Computed values

Ti2MnSb3(10-10) surface in #194 by r2SCAN => E_vac − EF 4.8 eV
Co3Si(111) surface in #225 by r2SCAN => E_vac − EF 4.9 eV
TaRhCu(130) surface in #63 by r2SCAN => E_vac − EF 4.3 eV
TmFePd6(112) surface in #123 by r2SCAN => E_vac − EF 4.5 eV
U4Co3Ni in P-4m2, (112) surface by r2SCAN => E_vac − EF 3.8 eV
Ca2Ni2O5 in Pbam, (110) surface by r2SCAN => E_vac − EF 5.5 eV
Mn4Ga3Ge(421) surface in #123 by r2SCAN => E_vac − EF 4.3 eV
HfMnSi(013) surface in #62 by r2SCAN => E_vac − EF 4.1 eV
spinel trinickel tetraselenide(111) surface by r2SCAN => E_vac − EF 5.3 eV
TiTaB4(10-12) surface in #191 by r2SCAN => E_vac − EF 4.5 eV
CrS2 in P-3m1, (0001) surface by r2SCAN+rVV10 => E_vac − EF 6.5 eV
C19N in P-1, (010) surface by r2SCAN+rVV10 => E_vac − EF 5.8 eV
Mg2NiRh5Si2(110) surface in #127 by PBEsol => E_vac − EF 4.6 eV
Fe3Ga2 in R-3m, (0001) surface by r2SCAN => E_vac − EF 4.6 eV
CrTh2N3 in Immm, (015) surface by PBEsol => E_vac − EF 2.7 eV
LaCo9Si4(110) surface in #140 by PBEsol => E_vac − EF 3.6 eV